{"compound": "BaPdZn₃", "space_group": "#107", "method": "HSE06 hybrid DFT", "density of states within about 0.2 eV of the Fermi level [states/eV per atom]": 0.436}
{"compound": "AlN", "system": "(10-10)-plane biaxial strain: -2.4%", "method": "DFT (PBEsol)", "energy relative to the unstrained cell [meV/atom]": 15.37, "mean in-plane stress, positive in tension [GPa]": -9.835}
{"compound": "LaRhH₆", "space_group": "#166", "method": "revM06", "calculated smallest direct gap [eV]": 4.967}
{"compound": "Sc₄PAsBi₂", "space_group": "#10", "system": "P = 1.5 GPa", "method": "MS-B86bl", "density of states within about 0.2 eV of the Fermi level [states/eV per atom]": 0.244}
{"compound": "rocksalt CdS", "system": "(001)-plane biaxial strain: +2%", "method": "GW (G0W0 from HSE06)", "calculated band gap [eV]": 1.2, "measured": "unstrained CdS (wurtzite, P63mc): band gap = 2.53 eV (300 K)"}
{"compound": "CaRuNiGa₂", "space_group": "#119", "method": "r2SCAN meta-GGA", "resistivity from phonons at 300 K (in the basal plane) [μΩ cm]": 31.58, "resistivity from phonons at 300 K (along c) [μΩ cm]": 212.5, "electron-phonon coupling constant λ": 0.260, "electrons' mean free path at 300 K [nm]": 7.456}
{"compound": "ScAs₃Se₆", "space_group": "#160", "system": "cell parameters taken from ScSb₃Se₆", "method": "r2SCAN+D3(BJ)", "mean distance to the nearest neighbour [Å]": 2.704, "mean distance from the As site to its 6 nearest neighbours [Å]": 2.777}
{"compound": "TiIr4Al5", "space_group": "P4/mmm", "method": "HSEsol", "volume [Å³/atom]": 14}
{"compound": "LuY₄", "space_group": "#87", "system": "cell parameters taken from LaY₄", "method": "DFT (PBEsol)", "resistivity from phonons at 300 K (in the basal plane) [μΩ cm]": 50.39, "resistivity from phonons at 300 K (along c) [μΩ cm]": 40.07, "electron-phonon coupling constant λ": 0.525, "electrons' mean free path at 300 K [nm]": 2.759}
{"compound": "SnGe₂Se₆", "space_group": "#15", "method": "AM05", "remark": "doubtful", "hole mass (harmonic mean over directions) [m_e]": 0.835}
{"compound": "Zn2GeTe4", "space_group": "I-42m", "method": "MACE-MPA-0 (machine-learned potential)", "volume [Å³/atom]": 32}
{"compound": "InGaN₂", "space_group": "#115", "system": "P = 5 GPa", "method": "r2SCAN meta-GGA", "change in volume [%]": -2.819}